LDA gives Nb2CN [No. 44] (+3% biaxial strain in the (010) plane, other dimensions held) an average DOS within approximately ±0.2 eV of the Fermi level of 0.562 states/eV per atom and an average Fermi velocity of 3.207 10⁵ m/s.

r2SCAN+rVV10 gives TiNbN2 [No. 123] an average DOS within approximately ±0.2 eV of the Fermi level of 0.443 states/eV per atom and an average Fermi velocity of 8.155 10⁵ m/s.

PBE+D3(BJ) gives MoVS4 [No. 187] (+2% uniaxial strain along [1-100], other dimensions held) a mean nearest-neighbour distance of 2.373 Å, a distance from vanadium to the closest atom in its first coordination shell of 2.347 Å and a distance from vanadium to the furthest atom in its first coordination sphere of 2.360 Å.

PBE gives AlCu [Pmmn] (+1.2% biaxial strain in the (010) plane) an average DOS within approximately ±0.2 eV of the Fermi level of 0.269 states/eV per atom, an average Fermi velocity of 8.389 10⁵ m/s, an energy relative to the unstrained structure of 2.041 meV atom⁻¹ and an average in-plane stress (tensile positive) of 1.765 GPa.

HSE06@PBE predicts that Zn2SnGeO6 [R3] (+1.5% biaxial strain in the (0001) plane, other dimensions held) has a calculated electronic band gap of 2.6 eV.

HSE06 gives Al2AsSb [No. 115] (-1% uniaxial strain along [100]) a calculated electronic band gap of 1.4 eV.

PET-OMAD-S (machine-learned potential) gives GeSi7 [No. 146] (-1% biaxial strain in the (0001) plane) a cell volume per atom of 18 Å³/atom.

PBEsol predicts that a nanosheet of copper tungsten sulfide (+2% biaxial strain in its plane) has an EA of 4.2 eV.

PET-OMat-S (machine-learned potential) predicts that Co3GeSnS2 [No. 166] has a ΔHf of -0.3 eV per atom.

rigid-ion Morse (force field) predicts that 2H-ScCuO2 (-2.4% biaxial strain in the (10-10) plane) has a frequency of the lowest Γ-point optical mode (negative values denote imaginary frequencies) of -43.05 cm-1.

PBE+D3(BJ) predicts that TiReS2Se2 [No. 187] (-0.75% biaxial strain in the (0001) plane) has an average DOS within approximately ±0.2 eV of the Fermi level of 0.720 states/eV per atom, a spin polarization P close to the Fermi level of 44.89 %, an energy relative to the unstrained structure of 1.277 meV atom⁻¹ and an average in-plane stress (tensile positive) of -1.061 GPa.

r2SCAN predicts that chalcopyrite cadmium silicon arsenide has a frequency of the lowest Γ-point optical mode (negative values denote imaginary frequencies) of 51.14 cm-1.

PBE gives cubic K2SiF6 [Fm-3m] (+2% biaxial strain in the (001) plane) an energy relative to the unstrained structure of 1.308 meV atom⁻¹ and an average in-plane stress (tensile positive) of 0.615 GPa.

PET-OMAD-S (machine-learned potential) predicts that Nb2W2Mo [C2/m] (-3% biaxial strain in the (001) plane) has a cell volume per atom of 16 Å³/atom.

When GeO2 (rutile, P42/mnm) is measured, the band gap is 4.68 eV. HSE06 predicts that α-cristobalite GeO2 [P41212] has a calculated electronic band gap of 4.9 eV.

In experiments on Nb2CSn (P63/mmc), the density is 8.4 g/cm³ and a = 3.24, c = 13.8 Å (MAX phase). PBE gives Nb2CSn MAX phase a volumetric mass density of 8.198 g/cm3, a mean nearest-neighbour distance of 2.402 Å, a lattice parameter a of 3.265 Å, a unit cell dimension c of 13.89 Å and a ⟨d⟩ from the Nb site to its 3 NNs of 2.203 Å.

PBEsol gives Pb3Hg3Zn2Se8 [No. 35] a frequency of the lowest Γ-point optical mode (negative values denote imaginary frequencies) of -25.54 cm-1.

PBEsol gives Ga3Al3N4P2 [No. 8] (-3.6% biaxial strain in the (001) plane) a lattice parameter a of 11.83 Å, a lattice parameter b of 3.243 Å, a unit cell dimension c of 8.371 Å, a volumetric mass density of 4.379 g/cm3, a mean nearest-neighbour distance of 1.972 Å and a distance from aluminum to the closest atom in its first coordination shell of 1.877 Å.

PBE gives HfPbSi2O8 [No. 47] (at 7.5 GPa) a cell volume per atom of 11 Å³/atom.

optB86b-vdW predicts that TaSnS4 [P2/m] (on the lattice of TaPtS4) has an average DOS within approximately ±0.2 eV of the Fermi level of 0.389 states/eV per atom.

LDA gives D019 Ti3Ga [P63/mmc] a calculated electronic band gap of 0.0 eV.

PBE+U gives NaPtFeO3 [No. 70] a net spin moment of 0.0 μ_B/atom.

PBE gives SrMnF4 [No. 140] an ω_max(Γ) of the simulation cell of 417.0 cm-1 and a maximum atom-resolved spin moment of 4.108 μB.

PBE+rVV10L predicts that lonsdaleite germanium (-2% biaxial strain in the (0001) plane) has a calculated electronic band gap of 0.0 eV.